First-principles data

Task: estimate the PBEsol result for orthorhombic NaAlVO$_4$ (space group Cmc2$_1$).
Answer: magnetization M 0.00 μB per atom

Q: What does PBE give for tetragonal CaFe$_2$B$_2$ (space group I4/mmm)?
A: The magnetization M is 0.34 μB per atom.

Q: What does HSE06 give for rhombohedral Sr$_3$Ta$_2$O$_8$ (space group R$\bar{3}$m)?
A: The magnetization M is 0.00 μB per atom.

Q: What does PBE give for cubic Ta$_4$ReRu$_3$ (space group Im$\bar{3}$m)?
A: The magnetization M is 0.00 μB per atom.

Task: estimate the r2SCAN result for hexagonal KGd$_4$O$_2$N$_3$ (space group P6$_3$/mmc) (remark: the magnetic order is undecided).
Answer: magnetization M 2.80 μB per atom

Task: estimate the r2SCAN result for monoclinic CrP$_2$ (space group C2/m).
Answer: magnetization M 0.00 μB per atom

Q: What does r²SCAN+rVV10 give for monoclinic RbNi(SeH)Se (space group P2$_1$/m)?
A: The magnetization M is 0.00 μB per atom.

Task: estimate the r²SCAN+U result for TiO2(B) (space group C2/m).
Answer: magnetization M 0.00 μB per atom

Q: What does r²SCAN+rVV10 give for orthorhombic LiTlO (space group Pmmn)?
A: The magnetization M is 0.00 μB per atom.

Q: What does PBE give for orthorhombic ZrTiN$_2$Cl$_2$ (space group Pmm2)?
A: The magnetization M is 0.00 μB per atom.

Task: estimate the r2SCAN result for orthorhombic CsKPdAs$_2$ (space group Cmcm).
Answer: magnetization M 0.00 μB per atom

Task: estimate the r²SCAN+rVV10 result for monoclinic V$_6$SeS$_{11}$ (space group Pm) (remark: the magnetic order is undecided).
Answer: magnetization M 0.00 μB per atom

Q: What does PBEsol give for RbTlS (space group C2/m)?
A: The magnetization M is 0.00 μB per atom.

Q: What does r²SCAN+U give for monoclinic LiMnP$_2$O$_7$ (space group C2)?
A: The magnetization M is 0.00 μB per atom.

Task: estimate the r2SCAN result for orthorhombic Cs$_3$TaTe$_5$ (space group Cmc2$_1$).
Answer: magnetization M 0.03 μB per atom

Task: estimate the HSE06 result for sodium beryllium phosphate (space group I-4).
Answer: magnetization M 0.00 μB per atom

Q: What does r²SCAN+rVV10 give for Bi2O3 (space group C2/c)?
A: The magnetization M is 0.00 μB per atom.

Task: estimate the r²SCAN0 result for KPF6 (space group R-3m).
Answer: magnetization M 0.00 μB per atom

Q: What does r²SCANh give for cubic double perovskite BaBiO$_3$?
A: The magnetization M is 0.00 μB per atom.

Task: estimate the r²SCAN+U result for orthorhombic Fe$_2$ThUO$_6$ (space group Pmc2$_1$).
Answer: magnetization M 0.20 μB per atom

Task: estimate the r2SCAN result for monoclinic Cd$_2$MnOsO$_6$ (space group P2$_1$/m).
Answer: magnetization M 0.00 μB per atom

Task: estimate the r2SCAN result for monoclinic Li$_5$Fe$_3$S$_6$ (space group Cm).
Answer: magnetization M 0.00 μB per atom

Task: estimate the r2SCAN result for tetragonal BaMnCuAs$_2$ (space group I$\bar{4}$m2).
Answer: magnetization M 0.80 μB per atom

Task: estimate the PBE result for orthorhombic BaSi$_2$O$_2$N$_2$ (space group Cmc2$_1$).
Answer: magnetization M 0.00 μB per atom